Simulation summary

Crystal, Symmetry, System, Theory, Remark, Result, measured
dissociation of adsorbed Rh(CF3C(O)CC(CF3)O) into Rh* and CF3C(O)CC(CF3)O* on Rh(111), -, -, harmonic transition-state theory on r2SCAN+rVV10//rev-vdW-DF2, the same calculation in rev-vdW-DF2 missed its lab check on barriers; the slab's lower magnetic state isn't used, "log10 kf(200 °C) in s⁻¹ 6.3; log10 kf(300 °C) in s⁻¹ 7.5; log10 kf(400 °C) in s⁻¹ 8.4; log10 of the reverse rate constant in s⁻¹ at 300 °C, per site at unit coverages 11.4", -
polar orthorhombic (Pca21) HfO2 with Gd on 6.25% of the cation sites and compensating vacancies on 1.56% of the O sites, -, "stress-free, one quasi-random Hf30Gd2O63 cell, single domain, axis 1 the long one and 3 along the polarization as counted from fluorite", LDA, not checked against measurements, piezoelectric coefficient e33 -1.47 C/m²; piezoelectric coefficient e31 -1.08 C/m²; piezoelectric coefficient e32 -1.36 C/m²; piezoelectric coefficient e15 -0.12 C/m²; piezoelectric coefficient e24 0.68 C/m², -
the aqueous equilibrium [WO2(OH)2(H2O)2] + C4H6O6 ⇌ [WO(C4H4O6)(OH)2(H2O)] + 2 H2O, -, "ligand, in any protonation state: L-tartrate", PBE0-D3(BJ)/SMD//B3LYP-D4 with no outer waters, "not checked against measurements, and ωB97M-V/SMD's mean absolute error on binding constants is 8.1 log units", decadic logarithm of Keq at 25 °C 5.0, -
amorphous SiO2 with 4.1 OH/nm², -, "bis(cyclopentadienyl)dimethylhafnium adsorbed on a full inhibitor layer of butylphosphonic acid (bound by BuPO3H2 + OH* → PC4H10O3* + H2O; 3.4 per nm²), 1.45 nm² surface unit cell", transition-state theory on optB88-vdW//r2SCAN+rVV10, not checked against measurements; one patch of a glass that a learned potential made; the slab has a lower form; with estimated vibrations, "Ea(molecular desorption, 250 °C) in the Arrhenius rate law 0.88 eV; base-10 logarithm of the rate constant for desorption of the intact molecule in s⁻¹ at 150 °C 7.3; base-10 logarithm of the rate constant for desorption of the intact molecule in s⁻¹ at 250 °C 9.3; base-10 logarithm of the rate constant for desorption of the intact molecule in s⁻¹ at 350 °C 10.7", -
gas-phase reaction AlMe2(NHMe) → AlHMe2 + HN=CH2, -, -, r2SCAN-D4//PBE0-D3(BJ), not checked against measurements; the saddle lies below the separated products, "enthalpy of activation, ΔH‡, at T = 298 K for one step 151.1 kJ/mol", -
reaction Al(C2H5)(acac)* → Al(acac)* + C2H5* on Al-terminated RuAl(100), -, acac: acetylacetonate, harmonic transition-state theory on r2SCAN+rVV10//rev-vdW-DF2, the same calculation in rev-vdW-DF2 missed its lab check on barriers, "log10 kf(200 °C) in s⁻¹ -6.6; log10 kf(300 °C) in s⁻¹ -3.3; log10 kf(400 °C) in s⁻¹ -1.0; log10 of the reverse rate constant in s⁻¹ at 300 °C, per site at unit coverages 5.8", -
"Mo/Ir(100), single adatom at a close-packed step", -, -, transition-state theory on RPBE with r2SCAN+rVV10's prefactor, the same calculation in r2SCAN+rVV10 missed its lab check on barriers, hop frequency per pathway on the terrace at 25 °C 1.3e-09 s⁻¹; hop frequency per pathway on the terrace at 100 °C 2.7e-05 s⁻¹; hop frequency per pathway on the terrace at 250 °C 2.2 s⁻¹; hop frequency per pathway on the terrace at 400 °C 1200 s⁻¹, -
Ga2O3 in the amorphous state, -, "O atom (bonded to 3 Ga; 3.06 Å from the defect) at an O vacancy (charge 0; the missing O was bonded to 3 Ga; nearest metals Ga at 1.4 Å, Ga at 1.6 Å, Ga at 2.1 Å, Ga at 3.0 Å and Ga at 3.4 Å)", HSE06 on r2SCAN geometries, such values missed their lab check; a learned potential made the glass, C_Q(¹⁷O) 6.17 MHz, -
L12 Rh3Ti, -, -, r²SCAN, -, unit cell dimension a 3.821 Å, a = 3.823 Å (L1_2)
"bare NiAl(110) following nitrogen adsorption, 17.3 × 10¹⁴ cm⁻² N added", -, surface unit cell of 0.92 nm², r2SCAN+rVV10, "a rebuilt layer, which a real surface needn't reach; from a provisional projection", "mean ICOHP in the starting surface of the nickel–aluminum back bonds that remain intact, surface Ni subsequently bonded to 1 added N -1.30 eV; mean ICOHP of the intact Ni–Al back bonds after modification, for surface Ni bonded to 1 added N -1.32 eV", -
bixbyite In2O3, Ia-3, "Li on In's site, charge -2, C2 symmetry, atom: the defect's Li, with 6 O as neighbours", PBEsol at r2SCAN's lattice, -, largest wavenumber from the one-atom partial Hessian (rest of the lattice frozen) 305 1/cm, -
bare TiN(100), -, "reaction Ru(EtCp)2 → C14H17Ru* + H* (by C-H scission, on the surface's metal atoms; Ru(EtCp)2 = bis(ethylcyclopentadienyl)ruthenium) at a full inhibitor layer of butanethiol (bound by BuSH → C4H9S* + ½ H2; 5.6 per nm²), less one molecule per cell,, 1.78 nm² cell, gas at 10 Pa", transition-state theory on optB88-vdW//r2SCAN+rVV10, "not checked against measurements; from a constrained structure, not a true saddle; the inhibitors move aside, over an unknown barrier; the reference layer relaxed to a lower form; with estimated vibrations", Arrhenius Ea of the reaction from the adsorbed state at 250 °C 2.78 eV; log10(k/s⁻¹) from the adsorbed state at 250 °C -13.3; log10 of the reaction probability per surface collision at 250 °C -24.6, -